Computed values

tetragonal Al5Ni2PtCo2 in P4/mmm, (110) surface, 4.0 Å film; hybrid DFT (HSE06); vacuum work function: 4.80 eV
Ti4SnBiN2 in P-6m2, (11-20) surface, 4.8 Å film; DFT (r2SCAN); vacuum work function: 3.74 eV
tetragonal USiS in P4/nmm, (100) surface, 5.6 Å film; DFT (r2SCAN) (remark: doubtful); vacuum work function: 3.75 eV
rhombohedral Au3Sb2 in R-3m, (11-20) surface, 7.9 Å film; DFT (r2SCAN); vacuum work function: 4.78 eV